LDA predicts that Y2Sc3N5 [R-3m] (-0.5% biaxial strain in the (0001) plane) has a strain-induced change in total energy of 0.906 meV atom⁻¹ and a mean in-plane stress (negative in compression) of -2.246 GPa.

revPBE+D3(BJ) gives cubic LaAlO3 [Pm-3m] ((001)-plane biaxial strain: -2%) a strain-induced change in total energy of 11.11 meV atom⁻¹ and a mean in-plane stress (negative in compression) of -8.572 GPa.

PET-OMAD-S (machine-learned potential) predicts that CoNiB2 [P2_1/m] ([001] axis strained uniaxially by -0.8%) has a strain-induced change in total energy of 0.452 meV atom⁻¹ and a uniaxial tensile stress (negative in compression) of -2.438 GPa.

rigid-ion Morse (force field) gives NiO [Fm-3m] (-1% biaxial strain in the (001) plane) (remark: not the ground state) a strain-induced change in total energy of 2.316 meV atom⁻¹ and a mean in-plane stress (negative in compression) of -4.150 GPa.

PET-OMAD-S (machine-learned potential) predicts that HfZrTiN3 [P-6m2] ((0001) in-plane biaxial strain of +1%, no out-of-plane cell relaxation) has a strain-induced change in total energy of 3.991 meV atom⁻¹ and a mean in-plane stress (negative in compression) of 5.796 GPa.

GFN1-xTB (tight binding) gives CoNi2Si6 [I4/mmm] ([100] axis strained uniaxially by +2%) a strain-induced change in total energy of 1.705 meV atom⁻¹ and a uniaxial tensile stress (negative in compression) of 1.826 GPa.

PBE gives a freestanding sheet of MoS2 (uniaxial strain ε_yy = +1.6%, y in-plane and ⊥ shortest lattice vector) a strain-induced change in total energy of 2.615 meV atom⁻¹ and a uniaxial stress (tension positive) of 1.897 N/m.

PET-OMAD-S (machine-learned potential) gives HfZrTi2N4 [R3m] ((0001) in-plane biaxial strain of +3%, no out-of-plane cell relaxation) a strain-induced change in total energy of 31.62 meV atom⁻¹ and a mean in-plane stress (negative in compression) of 15.19 GPa.

PBEsol predicts that a freestanding sheet of InS (uniaxial strain ε_yy = +3.2%, y in-plane and ⊥ shortest lattice vector) has a strain-induced change in total energy of 5.573 meV atom⁻¹ and a uniaxial stress (tension positive) of 1.766 N/m.

PET-OMAD-S (machine-learned potential) gives ordered Ga0.75Al0.25N [Pm] ((001)-plane biaxial strain: -2.25%) a strain-induced change in total energy of 13.45 meV atom⁻¹ and a mean in-plane stress (negative in compression) of -8.738 GPa.

vdW-DF gives LiNbCl6 [R-3] (-1.6% uniaxial strain along [0001]) a strain-induced change in total energy of 0.672 meV atom⁻¹ and a uniaxial tensile stress (negative in compression) of -0.555 GPa.

CHGNet 0.3.0+D3(BJ) (machine-learned potential) predicts that CdGa2SnO6 [P-3m1] ((0001)-plane biaxial strain: +2%) has a strain-induced change in total energy of 0.963 meV atom⁻¹ and a mean in-plane stress (negative in compression) of -0.338 GPa.

MACE-MPA-0 (machine-learned potential) predicts that MgCdZnO3 [P3m1] ((0001)-plane biaxial strain: +1%) has a strain-induced change in total energy of 1.181 meV atom⁻¹ and a mean in-plane stress (negative in compression) of 1.354 GPa.

MACE-MPA-0 (machine-learned potential) gives KNaVF6 [F-43m] ((001) in-plane biaxial strain of +2%, no out-of-plane cell relaxation) a strain-induced change in total energy of 2.548 meV atom⁻¹ and a mean in-plane stress (negative in compression) of 1.125 GPa.

r2SCAN+D3(BJ) predicts that B4 MgO ((10-10)-plane biaxial strain: +2%) has a strain-induced change in total energy of 3.969 meV atom⁻¹ and a mean in-plane stress (negative in compression) of 3.084 GPa.

PET-OMat-S (machine-learned potential) gives ordered MnS0.5Se0.5 [C2/m] (ε = +1.6% along [001], all other strain components zero) a strain-induced change in total energy of 0.747 meV atom⁻¹ and a uniaxial tensile stress (negative in compression) of 0.866 GPa.

PET-OMAD-S (machine-learned potential) gives TaTiRu2Rh2Co2 [Pmmm] (-1.2% biaxial strain in the (001) plane) a strain-induced change in total energy of 4.847 meV atom⁻¹ and a mean in-plane stress (negative in compression) of -5.031 GPa.

PET-OMAD-S (machine-learned potential) predicts that Mg2Cd2S3Se [Cmmm] (+2% biaxial strain in the (010) plane, other dimensions held) has a strain-induced change in total energy of 7.951 meV atom⁻¹ and a mean in-plane stress (negative in compression) of 3.119 GPa.

r2SCAN+rVV10 gives 2H-WSe2 ((0001)-plane biaxial strain: +1.2%) a strain-induced change in total energy of 4.310 meV atom⁻¹ and a mean in-plane stress (negative in compression) of 2.781 GPa.

PBE gives GaAl3Sb4 [R3m] (+0.75% biaxial strain in the (0001) plane) a strain-induced change in total energy of 1.111 meV atom⁻¹ and a mean in-plane stress (negative in compression) of 0.796 GPa.

PBEsol predicts that Cd2ZnS2Se [Imm2] ((010)-plane biaxial strain: -1.6%) has a strain-induced change in total energy of 3.976 meV atom⁻¹ and a mean in-plane stress (negative in compression) of -1.578 GPa.

PBE gives zincblende GaAs [F-43m] (ε = +1.6% along [110], all other strain components zero) a strain-induced change in total energy of 2.165 meV atom⁻¹ and a uniaxial tensile stress (negative in compression) of 1.773 GPa.

CHGNet 0.3.0 (machine-learned potential) predicts that Ba2FeNbO6 [P4/mmm] (+0.8% biaxial strain in the (110) plane) has a strain-induced change in total energy of 1.083 meV atom⁻¹ and a mean in-plane stress (negative in compression) of 1.541 GPa.

PBEsol predicts that Al2AsSb [P3m1] (-3% biaxial strain in the (0001) plane) has a strain-induced change in total energy of 20.67 meV atom⁻¹ and a mean in-plane stress (negative in compression) of -4.380 GPa.

PET-OMat-S (machine-learned potential) gives Ti2Pt2SiGe [P-4m2] ((001)-plane biaxial strain: +0.8%) a strain-induced change in total energy of 1.314 meV atom⁻¹ and a mean in-plane stress (negative in compression) of 1.507 GPa.

CHGNet 0.3.0 (machine-learned potential) predicts that 2H delafossite CuAlO2 (ε = -4.5% along [0001], all other strain components zero) has a strain-induced change in total energy of 33.46 meV atom⁻¹ and a uniaxial tensile stress (negative in compression) of -25.30 GPa.

PBE gives ordered In0.5Ga0.5Se [I222] ((001)-plane biaxial strain: +2%) a strain-induced change in total energy of 3.471 meV atom⁻¹ and a mean in-plane stress (negative in compression) of 1.060 GPa.

GFN1-xTB (tight binding) predicts that a freestanding sheet of ordered W0.5Mo0.5S2 (+2% in-plane biaxial strain) has a strain-induced change in total energy of 8.981 meV atom⁻¹ and an avg. in-plane σ_2D (tension > 0) of 2.279 N/m.

LDA predicts that a sheet of WSeTe (+0.5% biaxial strain in its plane) has a strain-induced change in total energy of 0.393 meV atom⁻¹ and an avg. in-plane σ_2D (tension > 0) of 0.648 N/m.

PET-OMat-S (machine-learned potential) predicts that Na2LiNi3O6 [P-1] ((010)-plane biaxial strain: -1.5%) has a strain-induced change in total energy of 2.823 meV atom⁻¹ and a mean in-plane stress (negative in compression) of -3.157 GPa.

GFN1-xTB (tight binding) predicts that GeSi5N8 [Pm] (-3.6% biaxial strain in the (100) plane, other dimensions held) has a strain-induced change in total energy of 44.23 meV atom⁻¹ and a mean in-plane stress (negative in compression) of -18.32 GPa.

PET-OMat-S (machine-learned potential) gives SiO2 [P6_222] ((10-10)-plane biaxial strain: +2.4%) a strain-induced change in total energy of 10.44 meV atom⁻¹ and a mean in-plane stress (negative in compression) of 4.963 GPa.